Simulation summary

Task: estimate the hybrid DFT (HSE06) result for V₅Pd in #12 (biaxially strained by -2.25% in the (001) plane).
Answer: DOS near EF (about ±0.2 eV) 0.531 states/eV per atom, E_strained − E_unstrained 14.10 meV per atom and mean biaxial stress (tension positive) -8.118 GPa

Q: What does r²SCAN+rVV10 give for Ge₂Ga₂S₅ in #164 (biaxially strained by -2.4% in the (0001) plane)?
A: The lattice parameter a is 3.543 angstrom, the c-axis lattice parameter is 15.28 angstrom, the density is 4.449 g cm⁻³, the average nearest-neighbour interatomic distance is 2.482 angstrom, the minimum first-shell distance around S is 2.335 angstrom and the first-shell S bond distance (max.) is 2.665 angstrom.

Q: What does LDA (VWN) give for Hf₅AlRh₄ in #123?
A: The DOS near EF (about ±0.2 eV) is 0.812 states/eV per atom.

Task: estimate the DFT (PBEsol) result for TaWMo2Co12 in P-6m2 (-2% biaxial strain in the (0001) plane).
Answer: computed bandgap 0.00 eV